Calculated properties

| Formula | System | Method | Isotropic part of the ¹⁷O hyperfine tensor [MHz] | Axial component of the ¹⁷O hyperfine tensor, (A∥ − A_iso)/2 [MHz] | ¹⁷O quadrupole coupling constant [MHz] | Atomic spin population (Voronoi partitioning) [electrons] |
|---|---|---|---|---|---|---|
| low quartz (SiO2) | Ge incorporated on the Si sublattice next to N incorporated on the O sublattice, charge +1, spin 1, about C1 symmetry, nucleus: O with 2 Si at 1.58 to 1.63 Å, 2.65 Å from the atom with the most spin | DD-PBE0 on HSE06 geometries | -3.93 | -2.11 | -5.12 | 0.022 |